With r²SCAN, we obtain for Hf<sub>2</sub>N<sub>2</sub>S (Immm) (for T = 600 K) a lattice contribution to the thermal conductivity along a within one grain of size 100 nm of 6.4 W/(m·K), a lattice thermal conductivity along the b axis within a single 100 nm grain of 6.5 W/(m·K) and a c-axis lattice thermal conductivity of a single 100 nm grain of 2.2 W/(m·K).
Calculations on GeSi<sub>2</sub>Se<sub>6</sub> (C2/c) (for T = 600 K) with r2SCAN+rVV10 yield a lattice contribution to the thermal conductivity along a within one grain of size 100 nm of 0.89 W/(m·K), a lattice thermal conductivity along the b axis within a single 100 nm grain of 0.74 W/(m·K) and a c-axis lattice thermal conductivity of a single 100 nm grain of 0.71 W/(m·K).
Calculations on HgCu<sub>2</sub>SiTe<sub>2</sub>Se<sub>2</sub> (C2) (for T = 300 K) with r2SCAN+rVV10 yield a lattice contribution to the thermal conductivity along a within one grain of size 100 nm of 0.84 W/(m·K), a lattice thermal conductivity along the b axis within a single 100 nm grain of 1.0 W/(m·K) and a c-axis lattice thermal conductivity of a single 100 nm grain of 1.0 W/(m·K).
With r²SCAN, we obtain for LaScTeO6 (P-31c) (at 300 K) a lattice contribution to the thermal conductivity along a within one grain of size 100 nm of 4.5 W/(m·K), a lattice thermal conductivity along the b axis within a single 100 nm grain of 4.5 W/(m·K) and a c-axis lattice thermal conductivity of a single 100 nm grain of 3.9 W/(m·K).
With r2SCAN+rVV10, we obtain for Mg2P2Se6 (C2/m) (at 300 K) a lattice contribution to the thermal conductivity along a within one grain of size 100 nm of 4.4 W/(m·K), a lattice thermal conductivity along the b axis within a single 100 nm grain of 4.2 W/(m·K) and a c-axis lattice thermal conductivity of a single 100 nm grain of 1.0 W/(m·K).
Calculations on AlInCaS<sub>4</sub> (Cmcm) (for T = 600 K) with r²SCAN yield a lattice contribution to the thermal conductivity along a within one grain of size 100 nm of 1.7 W/(m·K), a lattice thermal conductivity along the b axis within a single 100 nm grain of 1.2 W/(m·K) and a c-axis lattice thermal conductivity of a single 100 nm grain of 2.4 W/(m·K).
Calculations on D022 Al<sub>3</sub>Ti (for T = 600 K) with r²SCAN (remark: metallic, and in good metals electrons carry most of the heat; by r2SCAN, their part is 77 W/(m K) at 300 K; the lattice part leaves out scattering by electrons, so may be too high) yield a lattice contribution to the thermal conductivity along a within one grain of size 100 nm of 17 W/(m·K), a lattice thermal conductivity along the b axis within a single 100 nm grain of 17 W/(m·K) and a c-axis lattice thermal conductivity of a single 100 nm grain of 7.3 W/(m·K).
Calculations on AlGa<sub>2</sub>ScO<sub>6</sub> (C2/c) (for T = 300 K) with r²SCAN yield a lattice contribution to the thermal conductivity along a within one grain of size 100 nm of 5.4 W/(m·K), a lattice thermal conductivity along the b axis within a single 100 nm grain of 5.9 W/(m·K) and a c-axis lattice thermal conductivity of a single 100 nm grain of 8.6 W/(m·K).
Calculations on wurtz-kesterite FeAg<sub>2</sub>SiS<sub>4</sub> (for T = 300 K) with r²SCAN yield a lattice contribution to the thermal conductivity along a within one grain of size 100 nm of 0.55 W/(m·K), a lattice thermal conductivity along the b axis within a single 100 nm grain of 0.45 W/(m·K) and a c-axis lattice thermal conductivity of a single 100 nm grain of 0.51 W/(m·K).
Calculations on marcasite FeTe<sub>2</sub> (for T = 300 K) with r²SCAN yield a lattice contribution to the thermal conductivity along a within one grain of size 100 nm of 10 W/(m·K), a lattice thermal conductivity along the b axis within a single 100 nm grain of 9.3 W/(m·K) and a c-axis lattice thermal conductivity of a single 100 nm grain of 10 W/(m·K).
With r2SCAN+U, we obtain for MnAs<sub>2</sub>O<sub>4</sub> (P4<sub>2</sub>/mbc) (for T = 300 K) a lattice contribution to the thermal conductivity along a within one grain of size 100 nm of 2.2 W/(m·K), a lattice thermal conductivity along the b axis within a single 100 nm grain of 2.2 W/(m·K) and a c-axis lattice thermal conductivity of a single 100 nm grain of 4.7 W/(m·K).
Calculations on AgBiO2 (P21/m) (at 300 K) with r2SCAN+rVV10 yield a lattice contribution to the thermal conductivity along a within one grain of size 100 nm of 3.5 W/(m·K), a lattice thermal conductivity along the b axis within a single 100 nm grain of 4.3 W/(m·K) and a c-axis lattice thermal conductivity of a single 100 nm grain of 2.3 W/(m·K).
With r²SCAN, we obtain for HfMgBi<sub>2</sub>O<sub>6</sub> (P2<sub>1</sub>/c) (for T = 300 K) a lattice contribution to the thermal conductivity along a within one grain of size 100 nm of 1.6 W/(m·K), a lattice thermal conductivity along the b axis within a single 100 nm grain of 1.5 W/(m·K) and a c-axis lattice thermal conductivity of a single 100 nm grain of 1.5 W/(m·K).
Calculations on Fe2GeO4 (I41/a) (at 300 K) with r2SCAN+U yield a lattice contribution to the thermal conductivity along a within one grain of size 100 nm of 8.7 W/(m·K), a lattice thermal conductivity along the b axis within a single 100 nm grain of 8.7 W/(m·K) and a c-axis lattice thermal conductivity of a single 100 nm grain of 8.2 W/(m·K).
Calculations on WMnCoO<sub>6</sub> (P-31c) (for T = 300 K) with r2SCAN+U yield a lattice contribution to the thermal conductivity along a within one grain of size 100 nm of 4.9 W/(m·K), a lattice thermal conductivity along the b axis within a single 100 nm grain of 4.9 W/(m·K) and a c-axis lattice thermal conductivity of a single 100 nm grain of 3.3 W/(m·K).
Calculations on ScYO<sub>2</sub>Se (P2<sub>1</sub>/m) (for T = 600 K) with r²SCAN yield a lattice contribution to the thermal conductivity along a within one grain of size 100 nm of 1.9 W/(m·K), a lattice thermal conductivity along the b axis within a single 100 nm grain of 4.3 W/(m·K) and a c-axis lattice thermal conductivity of a single 100 nm grain of 2.8 W/(m·K).
With r2SCAN+rVV10, we obtain for GeSi2As3 (C2/m) (at 600 K) a lattice contribution to the thermal conductivity along a within one grain of size 100 nm of 1.5 W/(m·K), a lattice thermal conductivity along the b axis within a single 100 nm grain of 11 W/(m·K) and a c-axis lattice thermal conductivity of a single 100 nm grain of 2.2 W/(m·K).
Calculations on ZnO<sub>2</sub>H<sub>2</sub> (P2<sub>1</sub>2<sub>1</sub>2<sub>1</sub>) (for T = 300 K) with r²SCAN yield a lattice contribution to the thermal conductivity along a within one grain of size 100 nm of 3.5 W/(m·K), a lattice thermal conductivity along the b axis within a single 100 nm grain of 3.7 W/(m·K) and a c-axis lattice thermal conductivity of a single 100 nm grain of 3.5 W/(m·K).
With r²SCAN, we obtain for CuMg<sub>2</sub>Ba<sub>2</sub>P<sub>3</sub> (P6<sub>3</sub>/mmc) (for T = 600 K) a lattice contribution to the thermal conductivity along a within one grain of size 100 nm of 1.4 W/(m·K), a lattice thermal conductivity along the b axis within a single 100 nm grain of 1.4 W/(m·K) and a c-axis lattice thermal conductivity of a single 100 nm grain of 0.72 W/(m·K).
With r2SCAN+rVV10, we obtain for SnGeS<sub>2</sub> (Pmc2<sub>1</sub>) (for T = 600 K) a lattice contribution to the thermal conductivity along a within one grain of size 100 nm of 1.9 W/(m·K), a lattice thermal conductivity along the b axis within a single 100 nm grain of 0.76 W/(m·K) and a c-axis lattice thermal conductivity of a single 100 nm grain of 0.62 W/(m·K).
With r2SCAN+U, we obtain for SrMn3(P2O7)2 (P21/c) (at 300 K) a lattice contribution to the thermal conductivity along a within one grain of size 100 nm of 2.0 W/(m·K), a lattice thermal conductivity along the b axis within a single 100 nm grain of 1.8 W/(m·K) and a c-axis lattice thermal conductivity of a single 100 nm grain of 2.0 W/(m·K).
Calculations on MgNi2O4 (I41/amd) (at 600 K) with r2SCAN+U yield a lattice contribution to the thermal conductivity along a within one grain of size 100 nm of 8.3 W/(m·K), a lattice thermal conductivity along the b axis within a single 100 nm grain of 8.3 W/(m·K) and a c-axis lattice thermal conductivity of a single 100 nm grain of 5.1 W/(m·K).
With r2SCAN+rVV10, we obtain for Ga<sub>4</sub>MnMgSe<sub>8</sub> (C2) (for T = 300 K) a lattice contribution to the thermal conductivity along a within one grain of size 100 nm of 2.7 W/(m·K), a lattice thermal conductivity along the b axis within a single 100 nm grain of 4.0 W/(m·K) and a c-axis lattice thermal conductivity of a single 100 nm grain of 2.6 W/(m·K).
Calculations on Ba2MgSi2O7 (C2/c) (at 300 K) with r²SCAN yield a lattice contribution to the thermal conductivity along a within one grain of size 100 nm of 3.3 W/(m·K), a lattice thermal conductivity along the b axis within a single 100 nm grain of 1.6 W/(m·K) and a c-axis lattice thermal conductivity of a single 100 nm grain of 3.4 W/(m·K).